According to DFT-r2SCAN, monoclinic (P21/c) ZrO2 with Nd on 6.25% of the cation sites and compensating vacancies on 1.56% of the O sites (clamped to the polar phase's (001) plane at +2% biaxial strain, in its own lowest orientation, one quasi-random Zr30Nd2O63 cell) (remark: not checked against measurements) has a pseudocubic lattice parameter, shortest axis of 5.195 angstrom, a pseudocubic lattice parameter bpc, with apc ≤ bpc ≤ cpc of 5.198 angstrom and a longest pseudocubic lattice constant of 5.417 angstrom. At the ωB97M(2)//PBE0-D3(BJ) level, the gas-phase reaction TaCl5 + HF → TaFCl4 + HCl (remark: not checked against measurements; the reactants first form a complex; the barrier from the reactants' complex may be much higher) shows a ΔH‡ (298 K), one step, relative to separated reactants of -2.9 kJ/mol. At the optB88-vdW//r2SCAN+rVV10 level, bis(ethylcyclopentadienyl)ruthenium adsorbed on a full inhibitor layer of bis(dimethylamino)dimethylsilane (bound by SiMe2(NMe2)2 + H* → SiC4H12N* + C2H7N; 2.0 per nm²) on β-Si3N4(0001) with 6.0 OH and 6.0 NH per nm² (1.50 nm² cell) (remark: not checked against measurements; the slab has a lower form) shows an energy of molecular adsorption, with negative values meaning bound of -0.80 eV. At the rev-vdW-DF2 level, an ordered monolayer of the thiol C2H6S (R-SH → RS* + H*, R = ethyl, H* on a surface anion) on HfO2(-111) (monoclinic, clean surface) (4.58 molecules per nm², 2 per cell) (remark: this kind of calculation missed its lab check; such changes were mostly too negative; protons moved, so the layer isn't quite the equation's product) shows a surface-dipole contribution to the work function change on coating (vacuum-level step, no band bending) of -0.96 eV. At the ωB97M-V//ωB97X-D3(BJ) level, gaseous PF2 (name: phosphorus difluoride) (remark: not checked against measurements) shows a vertical ionisation energy (VIE) of 8.98 eV, an adiabatic IP of 8.73 eV, an E(neutral) − E(anion) with both at the neutral equilibrium geometry of 0.52 eV, an electron affinity (adiabatic) of 0.76 eV and a vertical detachment energy of the anion of 0.99 eV. According to PBEsol on rescaled r2SCAN geometries, a suspended 0.64 nm diameter [100]-oriented nanowire of platinum silicide in Pnma, No. 62 (12 atoms per repeat, as Pt6Si6) (remark: not checked against measurements; partly reconstructed from the ideal cut) has an E − E_bulk per atom at 0 K of 0.976 eV/atom and a surface excess energy based on nominal area at 0 K of 1.67 J/m2. At the HSE06 on r2SCAN geometries level, an O atom (bonded to 2 In and 2 Zn; 3.04 Å from the defect) at an O vacancy (charge 0; the missing O was bonded to 3 In; nearest metals In at 1.3 Å, In at 2.2 Å, In at 3.0 Å, Zn at 3.3 Å and In at 3.3 Å) in a-InGaZnO (In:Ga:Zn = 5:1:6) (remark: such values missed their lab check; a learned potential made the glass; includes a lasting rearrangement of the glass) shows a NQCC C_Q for ¹⁷O of -1.92 MHz. At the DFT-r2SCAN level, an additional potassium atom in the amorphous CaMgSi2O6 matrix (charge +1, mean over cells' lowest sites) (remark: this method missed its lab check; a learned potential made the glass) shows a d_min(K–X), X = any neighbouring atom of 2.59 angstrom. At the r2SCAN+rVV10 level, a surface Ru atom (bonded to 9 Ru, and to C of the adsorbate; 1.2 Å below the adsorbate-free surface's top heavy atom) beside intact adsorbed (2,4-dimethylpentadienyl)(ethylcyclopentadienyl)ruthenium on Ru(0001) surface with a 1/4 ML p(2×2) oxygen adlayer in hcp hollow sites (coverage 0.99 per nm²) shows a length of the shortest ruthenium–ruthenium bond of 2.60 angstrom, a longest Ru–Ru bond of 2.72 angstrom and a d(Ru–C_ads) of 2.31 angstrom. According to transition-state theory on rev-vdW-DF2//r2SCAN+rVV10, the reaction Mo(cht)(CO)3 → Mo(cht)(CO)2* + CO (Mo(cht)(CO)3 = tricarbonyl(cycloheptatriene)molybdenum) at a full inhibitor layer of butylphosphonic acid (bound by BuPO3H2 + OH* → PC4H10O3* + H2O; 5.4 per nm²) on OH-terminated amorphous Al2O3 (7.2 OH nm⁻²) (1.11 nm² cell, gas at 10 Pa) (remark: not checked against measurements; from a constrained structure, not a true saddle; one patch of a glass that a learned potential made; the final products' energy is unknown; the reference layer relaxed to a lower form; the slab has a lower form; with estimated vibrations) has a log10 of the net turnover frequency in s⁻¹ at 150 °C, neglecting competing reactions of -162.0, a log10 of the net turnover frequency in s⁻¹ at 250 °C, neglecting competing reactions of -131.5 and a log10 of the net turnover frequency in s⁻¹ at 350 °C, neglecting competing reactions of -110.7. At the DFT-PBEsol level, polar orthorhombic (Pca21) ZrO2 with In on 6.25% of the cation sites and Nb on 6.25% of the cation sites (stress-free, one quasi-random Zr28In2Nb2O64 cell) (remark: not checked against measurements) shows an a of 5.258 angstrom, a b of 5.043 angstrom and a c-axis lattice constant of 5.071 angstrom. At the HSE06-D3(BJ)//r2SCAN+rVV10 level, the etch reaction MgCl2(s) + PEt3(g) → MgCl2(PEt3)(g) of bulk solid phase of MgCl2 in R-3m (remark: only r2SCAN+rVV10 has a lab check's verdict) shows an overall reaction energy per atom removed of 1.43 eV. According to PBEsol on r2SCAN+rVV10 geometries, a vacuum-separated HfO2 (100) slab containing 6 cation planes and constructed from the non-centrosymmetric orthorhombic structure (space group Pca2_1) (polar axis c, 1×2 cell, bare, doped with 2 Al for Hf and 1 O vacancy per 51 Å² cell, dopants in the middle layers) (remark: not checked against measurements; the doped film is only metastable) has an E_sol(Al) w.r.t. α-Al₂O₃ and monoclinic HfO2 of 1.110 eV per Al and a doping-induced change in vacuum-level offset (absolute value) of 0.32 eV. At the optB88-vdW//rev-vdW-DF2 level, the reaction Mo((CH3)3CN)2Cl2* + O* → Mo(CH3C(CH2)(CH3)N)((CH3)3CN)Cl2* + OH* on Mo(110) (remark: this method puts whole depositions too far uphill) shows a reaction energy for separately adsorbed reactants and products of 0.56 eV. At the rev-vdW-DF2 level, the dissociation of adsorbed CH3CH2OH into adsorbed CH3CHOH and H on W(110) shows a C-H separation at the saddle point for the dissociating bond of 1.49 angstrom, a ν_imag of the transition state (magnitude, slab frozen) of 927 cm⁻¹, a net adsorbate charge at the transition state from Bader analysis of -0.34 e and an E_ZPE(TS) − E_ZPE(IS) of -0.17 eV. According to ωB97M-V//ωB97X-D3(BJ), gaseous Ni(C2H4)(CO)3 (name: tricarbonyl(ethylene)nickel) (remark: not checked against measurements) has an adiabatic EA (anion relaxes to weakly associated fragments) of 0.36 eV and a vertical detachment energy of the anion (weakly bound fragments) of 1.10 eV.